{"compound": "the reaction Si2Cl6* → 2 SiCl3* on Si-terminated TaSi2(10-12) precovered with 15.7 F per nm²", "system": "1.53 nm² cell", "method": "rev-vdW-DF2", "remark": "the layer has a lower arrangement that the search missed; the barrier may be far too high, as the path may not begin at the reactant's lowest pose; the surface itself rearranges; counts from the reactant's rearranged layer; the top may be too high, as its layer is in a higher form than the reactant's; the search may have missed a lower arrangement of the layer; may include a further rebuilding of the surface; further bonds break past the saddle", "Si-Si distance in the transition state (breaking bond) [Å]": 3.03, "magnitude of the transition state's imaginary frequency (rigid slab) [cm-1]": 82, "net Bader charge on the adsorbate in the transition state [e]": -0.41, "zero-point correction to the forward barrier [eV]": -0.05}
{"compound": "zinc-blende GaAs", "space_group": "F-43m", "system": "Si–N defect pair (SiGa–NAs), charge 0, spin 1/2, about Cs symmetry, nucleus: Ga with 4 As at 2.44 to 2.51 Å, 4.3 Å from the atom with the most spin, mean of 2 alike", "method": "r²SCAN on HSE06 geometries", "remark": "this charge is never the stable one; probably depends on the cell's size", "net spin on the atom (in its Voronoi cell) [electrons]": 0.027}
{"compound": "hydrogenated amorphous silicon carbonitride (a-SiCN:H, 21 at.% H, Si46N32C26H28 cell)", "system": "reaction Si-H + HBr → Si-Br + H2 of one molecule with one Si-H bond, single 1.5 Å bond chosen as typical, d(Si–H) = 1.50 Å and d(Si–C) = 1.78, 1.82, 1.97 Å at the attacked Si, leaving H coordinated to 1 Si", "method": "r²SCAN+rVV10", "remark": "this method missed its lab check on reaction energies; the glass is a bond-switching model; this glass's gap and easiest reactions may be those of defects", "free energy of reaction (each gas at 1 bar, with the by-product removed to the gas, 25 °C) [eV]": -0.85, "free energy of reaction (each gas at 1 bar, with the by-product removed to the gas, 400 °C) [eV]": -0.74, "free energy of reaction (each gas at 1 bar, with the by-product removed to the gas, 900 °C) [eV]": -0.64}
{"compound": "cubic aluminum antimonide AlSb", "space_group": "F-43m", "system": "shear plane (111), shear direction [11-2], remaining stresses zero", "method": "HSE06 on r²SCAN geometries", "remark": "the same calculation in r2SCAN missed its lab check", "ideal shear strength (estimated at r2SCAN's peak strain) [GPa]": 4.50}
{"compound": "CO2 adsorbed on the clean Ti(0001) surface", "system": "not dissociated, surface concentration 0.84E14 cm-2", "method": "vdW-DF2", "remark": "the same calculation in r2SCAN+rVV10 missed its lab check", "adsorption energy (negative if bound) [eV]": -3.06}
{"compound": "zinc-blende SiGe", "space_group": "F-43m", "system": "Pt on Si's site, an ordered alloy, charge +1, spin 1/2, about C3v symmetry, nucleus: Ge with 3 Si at 2.39 to 2.42 Å and 1 Pt at 2.43 Å, 2.43 Å from the atom with the most spin, mean of 3 alike", "method": "hybrid DFT (HSE06)", "remark": "sensitive to the k-mesh; rough, as it's sensitive to the k-mesh; the isotropic part lacks core polarization", "isotropic ⁷³Ge hyperfine coupling a [MHz]": -2.02, "axial ⁷³Ge hyperfine coupling b (A∥ = a + 2b) [MHz]": -1.83}
{"compound": "a shorted capacitor of wurtzite Zn0.67Mg0.33O (0001) between Mo(110) electrodes", "system": "8 cation planes thick, ordered alloy with zigzag chains of the rarer cation, bcc Mo strained to fit the film, single domain", "method": "r²SCAN+rVV10", "remark": "the same calculation in HSE06 missed its lab check; the electrode is strained by up to 5.3%; an interface reacted; carriers spilled into the film in r2SCAN+rVV10, so barriers and fields reflect a pinned band edge, not the interface", "electron barrier (interface that the polarization points away from) [eV]": -0.64, "electron barrier (interface that the polarization points toward) [eV]": -0.01, "hole barrier (interface that the polarization points away from) [eV]": 2.78, "hole barrier (interface that the polarization points toward) [eV]": 2.15}
{"compound": "isolated Al2O3(001) slab of 6 cation layers built from the θ phase (C2/m)", "system": "p(2×1), 1 peroxide-forming O adatoms on each face per 34 Å² cell, hkl on a = 11.8, b = 2.9, c = 5.6 Å", "method": "r²SCAN on r²SCAN+rVV10 geometries", "remark": "not checked against measurements", "energy change from the bare film (per O added as a peroxide, taking up O2, negative if favorable) [eV]": -0.506}
{"compound": "HfO2, tetragonal, S.G. P42/nmc, cation sites 9.38% Y and 9.38% V", "system": "cell and ions relaxed to zero stress, single Hf26Y3V3O64 SQS cell", "method": "r²SCAN+rVV10", "mean Bader charge of Y [e]": 2.26, "mean Bader charge of Hf [e]": 2.73, "mean Bader charge of V [e]": 2.33, "mean Bader charge of O [e]": -1.33}
{"compound": "gaseous Ru(allyl)(CO)3", "system": "name: (allyl)tricarbonylruthenium", "method": "G0W0@ωB97X-D3(BJ)//ωB97X-D3(BJ)", "remark": "not checked against measurements", "binding energy of occupied level 13 (counted from the highest, with levels of like energy grouped) [eV]": 16.6, "binding energy of occupied level 14 (counted from the highest, with levels of like energy grouped) [eV]": 18.7, "binding energy of occupied level 15 (counted from the highest, with levels of like energy grouped) [eV]": 18.9, "binding energy of occupied level 16 (counted from the highest, with levels of like energy grouped) [eV]": 22.0, "binding energy of occupied level 17 (counted from the highest, with levels of like energy grouped) [eV]": 25.5, "binding energy of occupied level 18 (counted from the highest, with levels of like energy grouped) [eV]": 34.6}
{"compound": "amorphous InGaZnO4", "system": "reaction Ga-O + H2O → Ga-OH + H-O of one molecule with one Ga-O bond, at one 1.91 Å bond picked for a low transition state, with the attacked Ga bonded to 5 O, and the leaving O to 2 Ga and 1 In at angles of 104° and 105° to the bond", "method": "PBE0-D3(BJ) on r²SCAN+rVV10 geometries", "remark": "barely checked against measurements; a learned potential made the glass; other bonds change too; probably about 0.2 eV too low, to judge by coupled cluster on molecules; the search is unsure in glasses with a metal; a higher saddle may lie on the way", "transition-state energy (relative to the free gas and the empty glass) [eV]": -0.18}
{"compound": "net reaction PtF6(gas) + 3 CH3CH2OH(gas) → Pt(solid) + 3 CH3CHO(gas) + 6 HF(gas)", "method": "ωB97M(2) with measured sublimation enthalpies", "remark": "the same calculation in ωB97M-V missed its lab check", "reaction enthalpy at 298 K [eV]": -8.54}